At the HSE06 on r2SCAN geometries level, a Ga atom (with a share of the trapped electrons; neighbours O at 1.88, 1.93 and 1.96 Å; nearest metal Zn at 2.66 Å; 1.68 Å from the defect) at an O vacancy (charge 0; the missing O was bonded to 1 Ga and 2 Zn; nearest metals Zn at 1.5 Å, Ga at 1.7 Å, Zn at 1.9 Å, Zn at 3.2 Å and Zn at 3.5 Å) in InGaZnO4 (amorphous, quench rate = 3 K/ps) (remark: such values missed their lab check; a learned potential made the glass) shows a ⁷¹Ga quadrupolar coupling constant C_Q of -23.3 MHz and a quadrupole asymmetry parameter η of 0.47.